Computed values

formula, space group, case, method, remark, result
Rb2WClI5, I4mm, -, PET-MAD-S 1.6 (machine-learned potential), -, cell volume per atom 38.5 Å3/atom
Ti4TaV3N4, I4mm, -, r²SCAN, -, cell volume per atom 11.5 Å3/atom
Ta4Se7S, Pm, -, r2SCAN+D3(BJ), -, crystallographic density Dx 8.364 g/cm3; nearest-neighbor distance averaged over all atoms 2.554 angstrom; lattice parameter a 5.984 angstrom; lattice constant b 3.457 angstrom; cell length c 12.72 angstrom; lattice parameter β (conventional cell) 99.15 deg
RuCo2Cu2Al5, Amm2, -, GGA-PBEsol, -, calculated electronic band gap 0.00 eV
CoCu7Pd, Imm2, -, MACE-MPA-0 (machine-learned potential), -, cell volume per atom 12.4 Å3/atom
Fe4Co3Ni, Pmmm, "neutral Co vacancy (14-fold site), 32-atom cell", r²SCAN, -, mean density of states in a window of roughly ±0.4 eV centred on EF 0.697 states/eV per atom; spin polarisation in the vicinity of the Fermi level -60.28 %; M_tot per cell 72.04 Bohr magnetons; highest spin magnetic moment among all atomic sites 3.178 Bohr magnetons
RuPtNi2Al2, P4mm, "(110) surface, 9.9 Å film", HSE, doubtful: it includes the strain energy of another functional's geometry, surface energy γ 1.91 J m-2
Sc3Pt7Si4, P-1, "neutral Sc antisite on the Pt site (next to 2 Si), 28-atom cell, from the pure elements", GGA-PBEsol, -, formation energy 0.64 eV